Calculations on LiTi2(PO4)3 (R-3c) with DFT (r2SCAN) yield a calculated density of 2.94 g/cm^3, a decomposition energy ΔEd (compound minus competing phases) of -14 meV per atom and a cohesive energy of 5.84 eV/atom.

With DFT (r2SCAN), we obtain for Ba2TiSiP4 (I-4) a calculated density of 3.71 g/cm^3, a decomposition energy ΔEd (compound minus competing phases) of 181 meV per atom and a cohesive energy of 4.29 eV/atom.

With DFT (r2SCAN), we obtain for vanadium manganese hydride (VMnH4) (I41/amd, No. 141) a calculated density of 4.49 g/cm^3, a decomposition energy ΔEd (compound minus competing phases) of 6 meV per atom, a cohesive energy of 3.04 eV/atom and a density of states at the Fermi level of 0.16 per eV per atom.

Calculations on Be4Ge5Sb6Te (F-43m, No. 216) with DFT (r2SCAN) yield a calculated density of 5.28 g/cm^3, a decomposition energy ΔEd (compound minus competing phases) of 11 meV per atom, a cohesive energy of 3.31 eV/atom and a density of states at the Fermi level of 0.01 per eV per atom.

Calculations on SiB2O5 (Ama2, No. 40) with DFT (r2SCAN) yield a calculated density of 1.84 g/cm^3, a decomposition energy ΔEd (compound minus competing phases) of 37 meV per atom and a cohesive energy of 6.59 eV/atom.

With r2SCAN+rVV10, we obtain for Fr3SbTe4 (I-43m) a calculated density of 5.51 g/cm^3 and a decomposition energy ΔEd (compound minus competing phases) of 47 meV per atom.

Calculations on gallium ruthenium niobium oxide (GaRuNbO6) (P-1, No. 2) with DFT (r2SCAN) yield a calculated density of 6.16 g/cm^3, a decomposition energy ΔEd (compound minus competing phases) of 35 meV per atom and a cohesive energy of 5.70 eV/atom.

Calculations on La3Si3Sb (Cmcm, No. 63) with DFT (r2SCAN) yield a calculated density of 5.45 g/cm^3, a decomposition energy ΔEd (compound minus competing phases) of 86 meV per atom, a cohesive energy of 4.95 eV/atom and a density of states at the Fermi level of 0.68 per eV per atom.

Calculations on aluminum tungsten oxide (AlWO5) (P4/nmm, No. 129) with r2SCAN+rVV10 yield a calculated density of 5.49 g/cm^3, a decomposition energy ΔEd (compound minus competing phases) of 227 meV per atom, a cohesive energy of 6.08 eV/atom and a density of states at the Fermi level of 0.28 per eV per atom.

Calculations on tantalum gallium carbide (TaGaC) (Cmce, No. 64) with DFT (r2SCAN) yield a calculated density of 10.39 g/cm^3, a decomposition energy ΔEd (compound minus competing phases) of 46 meV per atom, a cohesive energy of 6.55 eV/atom and a density of states at the Fermi level of 0.26 per eV per atom.

Calculations on CaFeScO4 (Pmc21) with r2SCAN+U yield a calculated density of 4.34 g/cm^3 and a decomposition energy ΔEd (compound minus competing phases) of 14 meV per atom.

With r2SCAN+rVV10, we obtain for zinc-blende lithium iodide (F-43m, No. 216) a calculated density of 3.47 g/cm^3, a decomposition energy ΔEd (compound minus competing phases) of -936 meV per atom and a cohesive energy of 2.90 eV/atom. In experiments on LiI (Fm-3m), the density is 4.1 g/cm³ and the cohesive energy is 129.7 kcal/mol (298 K).

With DFT (r2SCAN), we obtain for the Y-Cr-Sn compound Y2Cr3Sn5 (Pmma, No. 51) a calculated density of 6.84 g/cm^3, a decomposition energy ΔEd (compound minus competing phases) of 23 meV per atom, a cohesive energy of 3.86 eV/atom and a density of states at the Fermi level of 0.28 per eV per atom.

Calculations on Zr2OSe3 (Pnma) with r2SCAN+rVV10 yield a calculated density of 5.87 g/cm^3, a decomposition energy ΔEd (compound minus competing phases) of 75 meV per atom and a cohesive energy of 5.87 eV/atom.

With DFT (r2SCAN), we obtain for platinum silicide (PtSi3) (P-3m1, No. 164) a calculated density of 6.59 g/cm^3, a decomposition energy ΔEd (compound minus competing phases) of 19 meV per atom, a cohesive energy of 5.25 eV/atom and a density of states at the Fermi level of 0.16 per eV per atom.

Calculations on rhombohedral bismuth(III) telluride (R-3m, No. 166) with rev-vdW-DF2 yield a calculated density of 7.62 g/cm^3 and a decomposition energy ΔEd (compound minus competing phases) of -55 meV per atom. As measured, Bi2Te3 (R-3m) has a density of 7.85 g/cm³ (rhombohedral).

Calculations on SrLa2ZnO5 (P21/c) with DFT (r2SCAN) yield a calculated density of 6.23 g/cm^3, a decomposition energy ΔEd (compound minus competing phases) of 30 meV per atom and a cohesive energy of 5.86 eV/atom.

Calculations on strontium niobium arsenide (Sr3Nb2As4) (R-3m, No. 166) with DFT (r2SCAN) yield a calculated density of 5.00 g/cm^3, a decomposition energy ΔEd (compound minus competing phases) of 301 meV per atom, a cohesive energy of 4.11 eV/atom and a density of states at the Fermi level of 0.63 per eV per atom.

With rev-vdW-DF2, we obtain for cesium scandium titanium sulfide (Cs3Sc3Ti2S10) (Cm, No. 8) a calculated density of 3.34 g/cm^3 and a decomposition energy ΔEd (compound minus competing phases) of 33 meV per atom.

With DFT (r2SCAN), we obtain for scandium(III) oxide (Immm, No. 71) a calculated density of 3.65 g/cm^3 and a cohesive energy of 7.10 eV/atom. As measured, Sc2O3 (Ia-3) has a cohesive energy of 7.07 eV per atom (heats of formation). As measured, Sc2O3 (cubic, Ia-3) has a density of 3.864 g/cm³ (298 K).

Calculations on bismuth arsenide (C2/m, No. 12) with r2SCAN+rVV10 yield a calculated density of 8.25 g/cm^3, a decomposition energy ΔEd (compound minus competing phases) of 55 meV per atom, a cohesive energy of 2.79 eV/atom and a density of states at the Fermi level of 0.10 per eV per atom.

With DFT (r2SCAN), we obtain for Tl2InTaS5 (P21/m) a calculated density of 6.54 g/cm^3, a decomposition energy ΔEd (compound minus competing phases) of 42 meV per atom, a cohesive energy of 4.06 eV/atom and a density of states at the Fermi level of 0.15 per eV per atom.

Calculations on barium iridium oxide (BaIrO5) (P-1, No. 2) with DFT (r2SCAN) yield a calculated density of 7.02 g/cm^3, a decomposition energy ΔEd (compound minus competing phases) of 127 meV per atom and a cohesive energy of 4.63 eV/atom.

Calculations on scandium bismuth sulfide (Sc2BiS) (R-3m, No. 166) with DFT (r2SCAN) yield a calculated density of 6.26 g/cm^3, a decomposition energy ΔEd (compound minus competing phases) of 94 meV per atom, a cohesive energy of 4.72 eV/atom and a density of states at the Fermi level of 0.52 per eV per atom.

With optB86b-vdW, we obtain for InAlTeS (P3m1, No. 156) a calculated density of 4.37 g/cm^3, a decomposition energy ΔEd (compound minus competing phases) of 257 meV per atom and a density of states at the Fermi level of 0.25 per eV per atom.

Calculations on strontium silver gallium selenide (SrAg3GaSe4) (Pnma, No. 62) with DFT (r2SCAN) yield a calculated density of 5.55 g/cm^3, a decomposition energy ΔEd (compound minus competing phases) of 56 meV per atom and a cohesive energy of 3.36 eV/atom.

Calculations on Ag4RuO5 (P4/mbm) with DFT (r2SCAN) yield a calculated density of 7.39 g/cm^3, a cohesive energy of 3.68 eV/atom and a density of states at the Fermi level of 0.219 per eV per atom.

With DFT (r2SCAN), we obtain for the Fe-Ag compound Fe3Ag (Pm-3m, No. 221) a calculated density of 8.51 g/cm^3, a decomposition energy ΔEd (compound minus competing phases) of 331 meV per atom, a cohesive energy of 3.89 eV/atom and a density of states at the Fermi level of 1.08 per eV per atom.

Calculations on TaSiN3 (P63/mmc, No. 194) with DFT (r2SCAN) yield a calculated density of 8.18 g/cm^3, a decomposition energy ΔEd (compound minus competing phases) of 311 meV per atom, a cohesive energy of 6.36 eV/atom and a density of states at the Fermi level of 0.04 per eV per atom.

With r2SCAN+U, we obtain for lanthanum magnesium manganese oxide (La2MgMnO6) (R-3, No. 148) a calculated density of 6.45 g/cm^3 and a decomposition energy ΔEd (compound minus competing phases) of -76 meV per atom.

Calculations on holmium chromium oxide (Ho2Cr2O7) (P1, No. 1) with r2SCAN+U yield a calculated density of 7.22 g/cm^3 and a decomposition energy ΔEd (compound minus competing phases) of 34 meV per atom.

With DFT (r2SCAN), we obtain for CuMgGe3N5 (P21, No. 4) a calculated density of 5.47 g/cm^3, a decomposition energy ΔEd (compound minus competing phases) of 89 meV per atom and a cohesive energy of 4.40 eV/atom.